Compound & System & Functional & Remark & ¹¹⁵In quadrupolar coupling constant C_Q [MHz] \\
\hline
low-density amorphous InGaZnO4 (5.24 g/cm³) & In atom (bonded to 5 O and 1 H; to 5 O without the defect; 2.17 Å from the defect) at an O vacancy holding two H (charge 0; as two H on metals; the missing O was bonded to 2 In and 2 Zn; nearest metals Zn at 2.1 Å, In at 2.2 Å, Zn at 2.6 Å, In at 3.2 Å and Ga at 3.4 Å) & HSE06 on r2SCAN geometries & such values missed their lab check, which had only other elements; a learned potential made the glass; includes a lasting rearrangement of the glass; the sign means little, as η is near 1 & -215 \\